[GGA-PBEsol] Al2MgB6 (10-10) surface in No. 191, film thickness 13.6 Å: E_surf = 2.92 J/m2
[r2SCAN+D3(BJ)] VMo2TaS8 in Pmm2, neutral S vacancy (next to 2 Mo and 1 V), 24-atom cell: density of electronic states g(E) within roughly 0.4 eV on either side of the Fermi level = 0.431 states/eV per atom
[AM05] AgScSrTe3 in No. 11: directional harmonic mean hole mass ⟨1/m_h*⟩⁻¹ = 0.322 m₀
[r²SCAN] Al7P5As2 in No. 8, In on the Al site (In_Al) (site 6 of 7), site fraction 1/21: a-axis length = 17.11 Å, unit-cell parameter b = 3.929 Å, length of lattice vector c = 9.616 Å, mean dopant-site bond length (CN = 4) = 2.532 Å, volumetric strain based on volume per atom = 1.038 %